Simulation summary

| Formula | Symmetry | System | Functional | Remark | Result |
|---|---|---|---|---|---|
| individual Cu adatom on a bare (1̄11)-oriented monoclinic HfO₂ substrate | - | - | transition-state theory on HSE06//r²SCAN+rVV10 with r²SCAN+rVV10's prefactor | the same calculation in r2SCAN+rVV10 missed its lab check on barriers | rate per path of hopping in the easiest direction (25 °C) 29 s⁻¹; rate per path of hopping in the easiest direction (100 °C) 5500 s⁻¹; rate per path of hopping in the easiest direction (250 °C) 2.2e+06 s⁻¹; rate per path of hopping in the easiest direction (400 °C) 6e+07 s⁻¹ |
| pristine (100) surface of TiN | - | reaction Mo(NtBu)2(NMe2)2 → Mo(NtBu)2(NMe2)* + NMe2* (Mo(NtBu)2(NMe2)2 = bis(tert-butylimido)bis(dimethylamido)molybdenum) at a full inhibitor layer of acetylacetone (enol) (bound by Hacac → C5H7O2* + ½ H2; 3.4 per nm²), 1.78 nm² supercell | r²SCAN+rVV10 | not checked against measurements; from a constrained structure, not a true saddle | transition-state energy (relative to the separated reactants) 3.28 eV; shift of the transition-state energy by the inhibitor (inhibited less uninhibited surface, each at its best site) 6.30 eV |
| hydroxylated α-Al₂O₃(0001) (15.3 bridging OH/nm²) | - | C atom (in C2H5Zn; bonded to 2 H, C and Zn) of the adsorbed product of the step O-H* + ZnEt2 → O-ZnEt* + C2H6, coverage 0.73 × 10¹⁴ cm⁻² | HSE06 ΔSCF on r²SCAN+rVV10 geometries | not checked against measurements; the product may have lower forms | core-level C 1s binding-energy shift (relative to C bonded to 2 H, C and Zn in gaseous ZnEt2) -1.53 eV |
| Si(001)-(2×1) with all other surface sites capped by H | - | reaction Ge2H6(g) → Ge2H5* + H* (dissociative adsorption) at the two atoms of one dimer (bare Ge and bare Ge), 2.36 nm² surface cell | transition-state theory on HSE06-D3(BJ)//r²SCAN+rVV10 | r2SCAN+rVV10 missed its lab check on barriers | log10 of the rate constant of crossing the barrier in s⁻¹ (from the adsorbed state, 800 °C) 9.7; log10 of the rate constant of crossing the barrier in s⁻¹ (from the adsorbed state, 1000 °C) 10.2 |
| free-standing monolayer 1H-MoS₂ with a 21.8°, S-S-bonded 5-7 tilt boundary and one adsorbed Zn atom | - | where the adatom comes to rest | r²SCAN+rVV10 | this method missed its lab check | distance from the sheet's mid-plane 3.91 Å |
| hydroxylated bixbyite Y₂O₃(111) (3.1 bridging OH/nm²) after adsorption of 2.1 HF/nm² | - | 1.94 nm² surface cell | HSE06//r²SCAN+rVV10 | - | highest occupied level of the slab's upper half (relative to vacuum) -5.59 eV; lowest unoccupied level of the slab's upper half (relative to vacuum) -0.91 eV |
| surface reaction CH₃CH₂C(O)CHCCHCH* + O* ⟶ CH₃CH₂C(O)CHCCHC* + OH* on the Ir(211) slab | - | - | r²SCAN+rVV10//rev-vdW-DF2 | the same calculation in rev-vdW-DF2 missed its lab check | activation barrier from the separately adsorbed reactants 1.66 eV |
| 4H-carborundum | P6₃mc | N–N complex (N_C–Nᵢ), polytype 4H, quasicubic (k) C lattice site, defect charge +1, total spin 1/2, point group ≈ Cs | r²SCAN on HSE06 geometries | - | net spin on all the C atoms 0.81 electrons; net spin on all the N atoms 0.08 electrons; net spin on all the Si atoms 0.11 electrons |
| reduced-density amorphous InGaZnO₄ (ρ = 5.24 g cm⁻³) | - | O atom (neighbours Ga at 1.82 Å (which has 3 O), Ga at 1.87 Å (4 O), Zn at 1.93 Å (4 O); 2.93 Å from the defect) at an O vacancy (charge +1; the missing O was bonded to 2 In and 1 Ga; nearest metals In at 2.4 Å, In at 2.5 Å, Ga at 3.1 Å, Ga at 3.1 Å and In at 3.5 Å) | LAK on r²SCAN geometries | a learned potential made the glass; this form is never the stable one in HSE06 | net s spin on the atom (in its PAW sphere) 0.005 electrons; net p spin on the atom (in its PAW sphere) 0.059 electrons |
| aqueous [Cu(C3H6NO2)(H2O)] | - | linear, singlet, ligand bound by 1 amine N; ligand, in any protonation state: β-alaninate | ωB97M-V/SMD//B3LYP-D4 with 12 explicit outer waters | - | total intrinsic atomic orbital charge on the outer waters -0.04 e |
| elemental silicon-I | - | Te–O complex (Te_Si–Oᵢ), charge +2, C1 but nearly Cs symmetry, local vibrational mode: the 2nd highest of 2, mostly of atoms other than the defect's O | r2SCAN | - | harmonic wavenumber 632 cm-1; harmonic wavenumber (64-site cell, one k-point) 644 cm-1; harmonic wavenumber (¹⁸O in place of ¹⁶O at the defect's O) 631 cm-1 |
| gas-phase conversion of MoOCl₄ to MoO(SiH₃)Cl₃ via silylation by SiH₄ with release of HCl | - | - | CCSD(T)//ωB97X-D3(BJ) | not checked against measurements | reaction enthalpy at 298 K 21.1 kJ/mol |
| fluorinated wz-ZnO(101̄0) (11.9 F/nm²) with adsorbed HCl | - | intact molecule, surface coverage 0.75 nm^-2 | r²SCAN+rVV10 | the surface is metastable, as it has a lower form; at best metastable, as a reacted form is lower in r2SCAN+rVV10 | shortest hydrogen bond (Cl-H···F, from the adsorbate's H to the acceptor) 1.65 Å; largest change in Cl-H bond length on adsorption 0.040 Å |
| methylated amorphous SiO₂ as a model for SiOCH, with 2.8 Si–CH₃ nm⁻² and 1.4 OH nm⁻² | - | reaction OH* + EtOH → OEt* + H2O (EtOH = ethanol), 1.45 nm² surface unit cell, gas-phase pressure of 10 Pa | transition-state theory on ωB97M-V//r²SCAN+rVV10 | r2SCAN+rVV10 missed its lab check on sticking probabilities; one patch of a glass that a learned potential made; the slab may have a lower form; with estimated vibrations | Arrhenius activation energy of the reaction from the adsorbed state (250 °C) 1.24 eV; log10 of the rate constant of the reaction from the adsorbed state in s⁻¹ (250 °C) -0.3; log10 of the reverse rate constant in s⁻¹ (250 °C) 3.0; log10 of the reaction probability per collision (250 °C) -10.4 |
| gas-phase reaction MoCl4(PMe3)2 + H2 → MoHCl3(PMe3)2 + HCl | - | - | PBE0-D3(BJ) | - | magnitude of the transition state's imaginary frequency 423 cm-1; H-H distance in the transition state (breaking bond) 1.615 Å; Mo-Cl distance in the transition state (breaking bond) 2.787 Å; Cl-H distance in the transition state (forming bond) 1.317 Å; Mo-H distance in the transition state (forming bond) 1.714 Å |
| amorphous mixed oxide of indium, gallium and zinc in the atomic proportions 2:1:1 | - | O atom (bonded to 1 In and 2 Ga; to 1 In, 2 Ga and 1 Zn without the defect; 2.22 Å from the defect) at an O vacancy holding two H (charge 0; as two H on metals; the missing O was bonded to 1 In, 1 Ga and 1 Zn; nearest metals Zn at 1.5 Å, Ga at 2.0 Å, In at 2.2 Å, Ga at 2.8 Å and Zn at 3.7 Å) | r2SCAN | not checked against measurements; a learned potential made the glass; with the core hole its sign may differ | initial-state O 1s binding-energy shift (relative to its element's mean in the defect-free film) 0.18 eV; initial-state O 1s binding-energy shift (relative to the same atom without the defect) 0.00 eV |
| the reaction Ru(cymene)(chd)(g) + 32 O3(g) → Ru(s) + 16 CO2(g) + 11 H2(g) + 32 O2(g) | - | chd: 1,3-cyclohexadiene, cymene: p-cymene | RPBE//rev-vdW-DF2 | this method missed its lab check, putting depositions too far uphill | electronic reaction energy -108.95 eV; reaction free energy with each gas at 1 bar (200 °C) -127.34 eV; reaction free energy with each gas at 1 bar (300 °C) -130.87 eV; reaction free energy with each gas at 1 bar (400 °C) -134.36 eV |
| tantalum disilicide | P6₂22 | randomly distributed O interstitials, 3.2 defects per 100 lattice sites, static lattice, directionally averaged | LDA + Kubo-Greenwood on PBEsol geometries | not checked against measurements; the interstitials may not be on their most stable site; another site could change it twofold or more | residual resistivity 120 μΩ cm; residual resistivity per defect concentration 38 μΩ cm per % of sites |
| gas-phase reaction CuI → Cu + I | - | - | a collision-limit estimate on ωB97M-V//PBE0-D3(BJ) with Lindemann falloff | not checked against measurements | log10 of an upper bound on the rate constant in s⁻¹ (300 °C, in 100 Pa of N2) -17.5 |
| stepped Rh(211) with one Rh atom at a depth of 2.2 Å replaced by Cl | - | optimized geometry has Cl off its nominal site | rev-vdW-DF2 | metastable, as the impurity lies over 1 eV lower away from the site | height of Cl above the clean surface's top atoms -1.36 Å; displacement of Cl from the lattice site 0.95 Å; distance from Cl to the nearest Rh 2.23 Å; Bader charge of Cl -0.31 e; largest displacement of a host atom 0.27 Å |
| interstitial O at the coincidence interface of Si-terminated CoSi2(111) with β-Si3N4(0001) | - | area per solute 0.49 nm², supercell with 4:1 surface cells, rotation angle 0°, in-plane strains in Si₃N₄ of -1.2% and -1.2% | r2SCAN | not checked against measurements; an idealized interface, with no sites tried inside the Si3N4; the fracture surfaces are metastable | free-surface segregation energy from an interstitial site in bulk CoSi2 (negative if bound) (solute on the CoSi2 fracture surface) -1.55 eV |
| Cu replacing Ni at the (110) twin boundary in NiSi with the MnP structure | - | Γ = 1/0.68 atoms/nm² | RPBE | not checked against measurements | segregation energy from a substitutional site in bulk NiSi (negative if bound) (most stable site) -0.26 eV |
| tetragonal (P42/nmc) ZrO2 with Co on 3.12% of the cation sites and compensating vacancies on 1.56% of the O sites | - | stress-free, one quasi-random Zr31CoO63 cell | r²SCAN+rVV10 | - | mean Bader charge of Co 1.37 e; mean Bader charge of Zr 2.70 e; mean Bader charge of O -1.35 e |
| amorphous In-Zn oxide (In:Zn = 1:5) | - | In atom (neighbours O at 2.11, 2.11, 2.12, 2.17 and 2.32 Å; nearest metal Zn at 2.89 Å; 2.74 Å from the defect) at interstitial H (charge 0; as H on metal; nearest metals Zn at 1.6 Å, Zn at 1.8 Å, In at 2.7 Å, Zn at 2.9 Å and Zn at 2.9 Å) | HSE06 on r²SCAN geometries | a learned potential made the glass; the structure isn't a minimum in HSE06; this method's Ga and In couplings were 30 to 70% too small in two measured radicals; the isotropic part lacks core polarization; this form is never the stable one in HSE06 | isotropic ¹¹⁵In hyperfine coupling -51.6 MHz; principal ¹¹⁵In hyperfine value (smallest in size) -50.0 MHz; principal ¹¹⁵In hyperfine value (middle in size) -51.3 MHz; principal ¹¹⁵In hyperfine value (largest in size) -53.5 MHz |